Computed values

Within PBEsol, Bi2Hf6As in P-62m, #189 (remark: without LO-TO splitting) is found to have a highest phonon wavenumber at q = 0 (without LO–TO splitting) of 272 cm-1.
GaHf2N in R-3m, #166 was studied in MACE-MPA-0 (machine-learned potential), where its cell volume per atom equals 15 A^3/atom.
Ba2CuOsO6 in I4/m (-4.5% biaxial strain in the (001) plane, other dimensions held) was studied in r2SCAN, where its near-Fermi-level density of states (DOS, window half-width ≈ 0.2 eV) equals 0.566 states/eV per atom, its spin polarisation of the electronic states near the Fermi level equals 62.74 % and its largest on-site spin moment equals 1.060 Bohr magnetons.
ordered Zr0.5Ti0.5O2 in I-4m2, #119 was studied in r2SCAN, where its cell volume per atom equals 13 A^3/atom.